Computed values

Q: What does r²SCAN molecular dynamics give for one impact of a neutral 4 eV Xe atom on bare Pt(111) slab (incident at 45° from the normal, on a line that passes 1.37 Å from Pt at the top and 0.74 Å from Pt at the top, slab at 0 K) (remark: not checked against measurements; one trajectory, not a mean)?
A: The final kinetic energy of the scattered Xe atom is 2.49 eV, the kinetic energy of reflected xenon normalised to its impact energy (E/E0) is 62.2 %, the exit angle of the scattered Xe from the surface normal is 58 deg and the lab-frame scattering angle of reflected Xe w.r.t. its incident direction is 78 deg.